Simulation summary

| formula | symmetry | functional | result |
|---|---|---|---|
| Al2Ir2FeMnV2 | P-4m2 | DFT (r2SCAN) | iridium 5d occupation number per atom 8.0; centroid of the occupied Ir 5d PDOS (EF = 0) -4.12 eV; aluminum 3p occupation number per atom 2.5; centroid of the occupied Al 3p PDOS (EF = 0) -4.18 eV |
| Ga4Au3Ba2Ge | P-4m2 | DFT (r2SCAN) | gallium 4p occupation number per atom 2.4; centroid of the occupied Ga 4p PDOS (EF = 0) -2.96 eV; germanium 4s occupation number per atom 1.5; centroid of the occupied Ge 4s PDOS (EF = 0) -8.08 eV; germanium 4p occupation number per atom 2.9; centroid of the occupied Ge 4p PDOS (EF = 0) -3.15 eV |
| Au2IrSc4 | R-3m | DFT (r2SCAN) | scandium 3d occupation number per atom 1.8; centroid of the occupied Sc 3d PDOS (EF = 0) -2.44 eV; iridium 5d occupation number per atom 8.1; centroid of the occupied Ir 5d PDOS (EF = 0) -2.91 eV; gold 5d occupation number per atom 9.5; centroid of the occupied Au 5d PDOS (EF = 0) -5.69 eV |
| InK2As2 | C2/m | r2SCAN+rVV10 | potassium 3p occupation number per atom 6.0; centroid of the occupied K 3p PDOS (EF = 0) -15.11 eV; indium 5s occupation number per atom 1.1; centroid of the occupied In 5s PDOS (EF = 0) -6.27 eV; indium 5p occupation number per atom 1.8; arsenic 4s occupation number per atom 1.7 |
| Li6B4O9 | P21/c | DFT (r2SCAN) | boron 2p occupation number per atom 1.1; VBM-referenced center of mass of the occupied B 2p partial DOS -4.63 eV; oxygen 2p occupation number per atom 5.1; VBM-referenced center of mass of the occupied O 2p partial DOS -2.66 eV |
| AuRb4HBr2 | P2/m | r2SCAN+rVV10 | rubidium 4p occupation number per atom 6.0; VBM-referenced center of mass of the occupied Rb 4p partial DOS -10.42 eV; gold 5d occupation number per atom 10; VBM-referenced center of mass of the occupied Au 5d partial DOS -1.88 eV; hydrogen 1s occupation number per atom 1.6; VBM-referenced center of mass of the occupied H 1s partial DOS -0.10 eV |
| Ga4CoSr | Pmma | DFT (r2SCAN) | cobalt 3d occupation number per atom 8.0; centroid of the occupied Co 3d PDOS (EF = 0) -1.58 eV; gallium 4s occupation number per atom 1.2; centroid of the occupied Ga 4s PDOS (EF = 0) -6.09 eV; gallium 4p occupation number per atom 2.2; centroid of the occupied Ga 4p PDOS (EF = 0) -3.22 eV |
| Gd2AsCl2 | P-3m1 | r2SCAN+rVV10 | arsenic 4p occupation number per atom 3.8; centroid of the occupied As 4p PDOS (EF = 0) -3.29 eV; chlorine 3p occupation number per atom 5.4; centroid of the occupied Cl 3p PDOS (EF = 0) -5.85 eV |
| Y3Rh4Ge4 | Immm | DFT (r2SCAN) | yttrium 4d occupation number per atom 1.9; centroid of the occupied Y 4d PDOS (EF = 0) -2.60 eV; rhodium 4d occupation number per atom 8.4; centroid of the occupied Rh 4d PDOS (EF = 0) -2.71 eV; germanium 4s occupation number per atom 1.3; centroid of the occupied Ge 4s PDOS (EF = 0) -9.32 eV |
| C14H16Ag2F6N6O8S2 | C2/m | r2SCAN+rVV10 | fluorine 2p occupation number per atom 5.1; VBM-referenced center of mass of the occupied F 2p partial DOS -7.35 eV |
| monoclinic caesium hydrogen sulphate | - | DFT (r2SCAN) | cesium 5p occupation number per atom 6.0; VBM-referenced center of mass of the occupied Cs 5p partial DOS -5.48 eV; hydrogen 1s occupation number per atom 0.4; VBM-referenced center of mass of the occupied H 1s partial DOS -8.17 eV; sulfur 3p occupation number per atom 1.3; VBM-referenced center of mass of the occupied S 3p partial DOS -5.89 eV |
| Zn17ZrMg | R3m | DFT (r2SCAN) | zirconium 4d occupation number per atom 3.9; centroid of the occupied Zr 4d PDOS (EF = 0) -1.90 eV; zinc 3d occupation number per atom 10; centroid of the occupied Zn 3d PDOS (EF = 0) -8.01 eV |